We ran r2SCAN meta-GGA on the 193Ir Mössbauer spectrum of CaIrIn4 (Cmcm) and found that its Mössbauer quadrupole splitting of iridium is -1.18 mm/s, its V_zz at the Ir nucleus is -6.74 ×10²¹ V/m² and its η of the EFG at Ir is 0.92.
We ran r2SCAN meta-GGA on the 197Au Mössbauer spectrum of V2Co2Au (P4/mbm) and found that its Mössbauer quadrupole splitting of gold is 1.29 mm/s, its V_zz at the Au nucleus is 12.2 ×10²¹ V/m² and its η of the EFG at Au is 0.00.
We ran r2SCAN meta-GGA on the 193Ir Mössbauer spectrum of ZnIr2Se4 (Fd-3m) and found that its Mössbauer quadrupole splitting of iridium is -1.94 mm/s, its V_zz at the Ir nucleus is -12.6 ×10²¹ V/m² and its η of the EFG at Ir is 0.00.
We ran r2SCAN meta-GGA on the 193Ir Mössbauer spectrum of ScTiIr2 (P4/mmm) and found that its Mössbauer quadrupole splitting of iridium is -1.86 mm/s, its V_zz at the Ir nucleus is -10.6 ×10²¹ V/m² and its η of the EFG at Ir is 0.93.
When the 197Au Mössbauer spectrum of CaAu4As (F-43m) is calculated with r2SCAN meta-GGA, the Mössbauer quadrupole splitting of gold is -3.03 mm/s, the V_zz at the Au nucleus is -28.6 ×10²¹ V/m² and the η of the EFG at Au is 0.00.
When the 193Ir Mössbauer spectrum of Ni2IrZn (Cmmm) is calculated with r2SCAN meta-GGA, the Mössbauer quadrupole splitting of iridium is 0.27 mm/s, the V_zz at the Ir nucleus is 1.63 ×10²¹ V/m² and the η of the EFG at Ir is 0.67.
We ran r2SCAN meta-GGA on the 193Ir Mössbauer spectrum of NaMgIrH6 (P-43m) and found that its Mössbauer quadrupole splitting of iridium is -0.43 mm/s, its V_zz at the Ir nucleus is -2.80 ×10²¹ V/m² and its η of the EFG at Ir is 0.00.
We ran r2SCAN meta-GGA on the 193Ir Mössbauer spectrum of ScIrB4 (Pbam) and found that its Mössbauer quadrupole splitting of iridium is -0.60 mm/s, its V_zz at the Ir nucleus is -3.68 ×10²¹ V/m² and its η of the EFG at Ir is 0.57.
We ran r2SCAN meta-GGA on the 193Ir Mössbauer spectrum of Y3IrIn5 (P-62m) and found that its Mössbauer quadrupole splitting of iridium is -0.08 mm/s, its V_zz at the Ir nucleus is -0.50 ×10²¹ V/m² and its η of the EFG at Ir is 0.00.
We ran r2SCAN meta-GGA on the 193Ir Mössbauer spectrum of NbNiIr2 (P4/mmm) and found that its Mössbauer quadrupole splitting of iridium is 2.12 mm/s, its V_zz at the Ir nucleus is 13.7 ×10²¹ V/m² and its η of the EFG at Ir is 0.17.
We ran r2SCAN meta-GGA on the 197Au Mössbauer spectrum of Ca6Ag2AuN (P21/c) and found that its Mössbauer quadrupole splitting of gold is -0.29 mm/s, its V_zz at the Au nucleus is -2.43 ×10²¹ V/m² and its η of the EFG at Au is 0.83.
We ran r2SCAN meta-GGA on the 197Au Mössbauer spectrum of La4AuC (C2/c) and found that its Mössbauer quadrupole splitting of gold is -1.36 mm/s, its V_zz at the Au nucleus is -11.3 ×10²¹ V/m² and its η of the EFG at Au is 0.90.
We ran r2SCAN+rVV10 on the 197Au Mössbauer spectrum of Rb2AuBi (Cmcm) and found that its Mössbauer quadrupole splitting of gold is -4.73 mm/s, its V_zz at the Au nucleus is -44.5 ×10²¹ V/m² and its η of the EFG at Au is 0.11.
We ran r2SCAN meta-GGA on the 193Ir Mössbauer spectrum of V5Ru2Ir (I4/mmm) and found that its Mössbauer quadrupole splitting of iridium is 1.78 mm/s, its V_zz at the Ir nucleus is 11.5 ×10²¹ V/m² and its η of the EFG at Ir is 0.00.
When the 197Au Mössbauer spectrum of Ni4AuZn5 (P4/mmm) is calculated with r2SCAN meta-GGA, the Mössbauer quadrupole splitting of gold is 1.65 mm/s, the V_zz at the Au nucleus is 15.5 ×10²¹ V/m² and the η of the EFG at Au is 0.00.
When the 193Ir Mössbauer spectrum of IrAl4Ge (I41/amd) is calculated with r2SCAN meta-GGA, the Mössbauer quadrupole splitting of iridium is -0.14 mm/s.
We ran r2SCAN meta-GGA on the 197Au Mössbauer spectrum of Ag4Au4Al (I4/mmm) and found that its Mössbauer quadrupole splitting of gold is 0.77 mm/s, its V_zz at the Au nucleus is 6.31 ×10²¹ V/m² and its η of the EFG at Au is 0.99.
We ran r2SCAN meta-GGA on the 197Au Mössbauer spectrum of Cu2AgAu (Cm) and found that its Mössbauer quadrupole splitting of gold is 0.75 mm/s, its V_zz at the Au nucleus is 6.66 ×10²¹ V/m² and its η of the EFG at Au is 0.61.
We ran r2SCAN meta-GGA on the 197Au Mössbauer spectrum of La2Pd4AuGa3 (P-4m2) and found that its Mössbauer quadrupole splitting of gold is 0.24 mm/s, its V_zz at the Au nucleus is 2.31 ×10²¹ V/m² and its η of the EFG at Au is 0.00.
We ran r2SCAN meta-GGA on the 197Au Mössbauer spectrum of L10 AgAu (P4/mmm) and found that its Mössbauer quadrupole splitting of gold is 0.62 mm/s, its V_zz at the Au nucleus is 5.87 ×10²¹ V/m² and its η of the EFG at Au is 0.00.
We ran r2SCAN meta-GGA on the 193Ir Mössbauer spectrum of IrIn5 (I4/mcm) and found that its Mössbauer quadrupole splitting of iridium is -0.27 mm/s, its V_zz at the Ir nucleus is -1.77 ×10²¹ V/m² and its η of the EFG at Ir is 0.00.
We ran r2SCAN meta-GGA on the 197Au Mössbauer spectrum of Au2Zn (I4/mmm) and found that its Mössbauer quadrupole splitting of gold is 0.35 mm/s, its V_zz at the Au nucleus is 3.28 ×10²¹ V/m² and its η of the EFG at Au is 0.00.
We ran r2SCAN meta-GGA on the 193Ir Mössbauer spectrum of Co2NiIrAl4 (R-3m) and found that its Mössbauer quadrupole splitting of iridium is 0.27 mm/s, its V_zz at the Ir nucleus is 1.73 ×10²¹ V/m² and its η of the EFG at Ir is 0.25.
We ran r2SCAN+rVV10 on the 193Ir Mössbauer spectrum of IrBi3 (Im-3) and found that its Mössbauer quadrupole splitting of iridium is -0.07 mm/s, its V_zz at the Ir nucleus is -0.46 ×10²¹ V/m² and its η of the EFG at Ir is 0.00.
When the 197Au Mössbauer spectrum of Au6GeBi2 (P-3m1) is calculated with r2SCAN meta-GGA, the Mössbauer quadrupole splitting of gold is -0.76 mm/s, the V_zz at the Au nucleus is -7.13 ×10²¹ V/m² and the η of the EFG at Au is 0.25.
When the 197Au Mössbauer spectrum of Ba6Pd2AgAu (R3) is calculated with r2SCAN meta-GGA, the Mössbauer quadrupole splitting of gold is -0.28 mm/s, the V_zz at the Au nucleus is -2.65 ×10²¹ V/m² and the η of the EFG at Au is 0.00.
When the 193Ir Mössbauer spectrum of La3Ir2Ga3 (C2/m) is calculated with r2SCAN meta-GGA, the Mössbauer quadrupole splitting of iridium is 8.29 mm/s, the V_zz at the Ir nucleus is 51.9 ×10²¹ V/m² and the η of the EFG at Ir is 0.46.
We ran r2SCAN+rVV10 on the 193Ir Mössbauer spectrum of SrIr4Bi12 (Im-3) and found that its Mössbauer quadrupole splitting of iridium is 0.12 mm/s.
When the 197Au Mössbauer spectrum of Y3Ag2Au (P4/mmm) is calculated with r2SCAN meta-GGA, the Mössbauer quadrupole splitting of gold is -0.46 mm/s, the V_zz at the Au nucleus is -4.34 ×10²¹ V/m² and the η of the EFG at Au is 0.00.
We ran r2SCAN meta-GGA on the 193Ir Mössbauer spectrum of NiAlIrO6 (P-31c) and found that its Mössbauer quadrupole splitting of iridium is 2.37 mm/s, its V_zz at the Ir nucleus is 15.4 ×10²¹ V/m² and its η of the EFG at Ir is 0.00.
When the 193Ir Mössbauer spectrum of Y2RhIrGa (Imm2) is calculated with r2SCAN meta-GGA, the Mössbauer quadrupole splitting of iridium is -5.96 mm/s, the V_zz at the Ir nucleus is -34.6 ×10²¹ V/m² and the η of the EFG at Ir is 0.87.
We ran r2SCAN meta-GGA on the 193Ir Mössbauer spectrum of Rh4IrPt7 (P-3m1) and found that its Mössbauer quadrupole splitting of iridium is 0.20 mm/s.